First-principles data

Crystal & Symmetry & Method & Theoretical band gap [eV] \\
\hline
rhombohedral MoNb$_{3}$SeS$_{7}$ & No. 160 & r²SCAN+rVV10 & 0.0 \\
tetragonal Zn$_{3}$AuAg$_{4}$Ba$_{2}$ & No. 115 & DFT-r2SCAN & 0.0 \\
tetragonal TiCrBa$_{2}$O$_{6}$ & No. 139 & DFT-HSE06 & 1.4 \\
monoclinic Ru$_{2}$PbLiO$_{8}$ & No. 12 & DFT-HSE06 & 0.0 \\
Rb4GeO4 & P21/c & DFT-HSE06 & 4.2 \\
monoclinic PdCoAs$_{6}$ & No. 12 & DFT-HSE06 & 0.0 \\
monoclinic VCaP$_{2}$O$_{7}$ & No. 14 & DFT-HSE06 & 4.1 \\
rhombohedral TaRu$_{3}$Ba$_{4}$O$_{12}$ & No. 166 & DFT-r2SCAN & 0.2 \\
K4GeO4 & P21/c & DFT-HSE06 & 4.5 \\
MgMnP & P4/nmm & DFT-r2SCAN & 0.0 \\
orthorhombic copper manganite & No. 74 & DFT-HSE06 & 0.3 \\
rhombohedral SnCa$_{3}$Br$_{8}$ & No. 166 & r²SCAN+rVV10 & 2.6 \\